DFT results

- gas-phase ligand exchange PtH(MeCp)(CH3)2 + AlH3 → PtH2(MeCp)(CH3) + AlH2(CH3): ωB97M-V//ωB97X-D3(BJ) (remark: not checked against measurements) H(products) − H(reactants) at 298 K -67.2 kJ mol⁻¹, reaction Gibbs energy Δ_rG at 100 °C and 1 bar -75.0 kJ mol⁻¹, reaction Gibbs energy Δ_rG at 200 °C and 1 bar -77.1 kJ mol⁻¹, reaction Gibbs energy Δ_rG at 300 °C and 1 bar -79.1 kJ mol⁻¹, reaction Gibbs energy Δ_rG at 400 °C and 1 bar -81.2 kJ mol⁻¹
- hexagonal MoP [P-6m2], free-standing (10-10) nanofilm (thickness 1.12 nm), thickness: 8 atomic layers, non-equivalent faces, top termination: P, top-side adsorbate: O (ordered, 9.7 atoms/nm²), T = 300 K, J ∥ [0001]: RPBE on rescaled r2SCAN geometries (remark: not checked against measurements) width-normalized ballistic conductance 6.64 G₀/nm, area-normalized ballistic conductance 0.456 ×10¹⁵ S/m², ballistic G/A as a fraction of the bulk value 0.620, bulk-normalized conductivity (CRTA, same τ as bulk) 0.330, fraction of the adsorbate-free film's ballistic conductance along the same lattice direction 0.787
- (001)Si/SiO2 structure (model no. 3), Si atom (bonded to 3 Si at 2.32 to 2.36 Å; 2.1 Å from the defect's centre; 4.6 Å into the Si from the interface) at a Si vacancy (charge -2; 3.4 Å into the Si from the interface) in a stack: PBEsol ΔSCF on HSE06 geometries (remark: atoms' shifts narrowly missed their lab check; one small model of the interface; the frozen core made Si's shifts 12% too large in test molecules) final-state (screening) contribution to the Si 2p binding energy shift relative to the same atom in the defect-free structure -0.20 eV
- monoclinic ZrO2 [P21/c], Ga on Zr's site next to a vacancy of O, charge -2, spin 1/2, on the O site with 3 Zr at a mean 2.09 Å, about C1 symmetry, nucleus: Zr with 7 O at 2.05 to 2.28 Å, 3.38 Å from the atom with the most spin: PBEsol on HSE06 geometries (remark: hardly checked against measurements for such a metal; much of the isotropic part may be the PAW potential's error; the isotropic part is numerically unsure by about 3 MHz; the orbital term is left out, and may be large; the isotropic part lacks core polarization) ⁹¹Zr Fermi contact term A_iso 6.75 MHz